DFT results

cotunnite-type SrH2 | PET-OMAD-S (machine-learned potential) | shear modulus (Hill average) 24.74 GPa | Young's modulus (Hill average) 61.15 GPa | Poisson's ratio (Hill average) 0.236 | longitudinal speed of sound in a polycrystal 4.534 km/s | transverse speed of sound in a polycrystal 2.665 km/s | elastic Debye temperature 362.8 K
Mo2TiTaP4 (space group No. 38) | PET-OMat-S (machine-learned potential) | shear modulus (Hill average) 113.7 GPa | Young's modulus (Hill average) 282.2 GPa | Poisson's ratio (Hill average) 0.241 | longitudinal speed of sound in a polycrystal 6.655 km/s | transverse speed of sound in a polycrystal 3.885 km/s | elastic Debye temperature 520.0 K
GaPt2Mg (space group No. 123) | PET-MAD-S 1.6 (machine-learned potential) | shear modulus (Hill average) 57.59 GPa | Young's modulus (Hill average) 153.8 GPa | elastic constant C11 227.0 GPa | elastic constant C12 110.7 GPa | elastic constant C13 129.8 GPa | elastic constant C33 206.2 GPa
ZnSnTe2 (space group No. 160) | rev-vdW-DF2 | shear modulus (Hill average) 12.16 GPa | Young's modulus (Hill average) 30.91 GPa | elastic constant C11 57.98 GPa | elastic constant C12 19.12 GPa | elastic constant C13 9.14 GPa | elastic constant C33 28.12 GPa
CdNi2Pt3 (space group No. 123) | r2SCAN (remark: doubtful) | shear modulus (Hill average) 73.48 GPa | Young's modulus (Hill average) 196.7 GPa | elastic constant C11 315.1 GPa | elastic constant C12 123.6 GPa | elastic constant C13 173.9 GPa | elastic constant C33 252.0 GPa
CdSnO3 (space group R3c) | PET-OMat-S (machine-learned potential) | shear modulus (Hill average) 71.52 GPa | Young's modulus (Hill average) 184.3 GPa | energy relative to the R-3 structure 33.02 meV/atom | Poisson's ratio (Hill average) 0.288 | longitudinal speed of sound in a polycrystal 5.800 km/s | transverse speed of sound in a polycrystal 3.164 km/s [experiment: CdSnO3 (perovskite structure, Pnma): longitudinal speed of sound 6.33 km/s (polycrystal), transverse speed of sound 3.38 km/s (polycrystal)]
B3AlP2Sb2 (space group No. 156) | MACE-MPA-0 (machine-learned potential) (remark: doubtful: it relaxed to a cell whose proportions differ from the given one's by over 8%) | shear modulus (Hill average) 36.28 GPa | Young's modulus (Hill average) 97.11 GPa | elastic constant C11 149.3 GPa | elastic constant C12 69.89 GPa | elastic constant C13 73.22 GPa | elastic constant C33 171.7 GPa
VAlO4 (space group No. 12) | PBEsol | shear modulus (Hill average) 83.16 GPa | Young's modulus (Hill average) 214.7 GPa | Poisson's ratio (Hill average) 0.291 | longitudinal speed of sound in a polycrystal 8.726 km/s | transverse speed of sound in a polycrystal 4.741 km/s | elastic Debye temperature 716.5 K
Bi3Au2CuCa6 (space group No. 71) | PBEsol | shear modulus (Hill average) 26.74 GPa | Young's modulus (Hill average) 67.20 GPa | highest zone-centre vibration of the computed cell 195.0 cm⁻¹ | energy of mixing from Ca2AuBi and Ca2CuBi in the Fm-3m structure -0.216 meV/atom | Poisson's ratio (Hill average) 0.257 | longitudinal speed of sound in a polycrystal 3.404 km/s
Ni2NbMg (space group No. 123) | PET-OMat-S (machine-learned potential) | shear modulus (Hill average) 47.98 GPa | Young's modulus (Hill average) 126.5 GPa | elastic constant C11 166.1 GPa | elastic constant C12 69.55 GPa | elastic constant C13 107.5 GPa | elastic constant C33 148.9 GPa
Li2Cs2SeTe (space group No. 99) | PET-MAD-S 1.6 (machine-learned potential) | shear modulus (Hill average) 11.42 GPa | Young's modulus (Hill average) 28.53 GPa | elastic constant C11 35.38 GPa | elastic constant C12 8.29 GPa | elastic constant C13 13.35 GPa | elastic constant C33 29.94 GPa
Hg2Cd2Se3Te (space group No. 160) | PBEsol | shear modulus (Hill average) 14.22 GPa | Young's modulus (Hill average) 38.84 GPa | elastic constant C11 71.95 GPa | elastic constant C12 38.83 GPa | elastic constant C13 34.13 GPa | elastic constant C33 76.99 GPa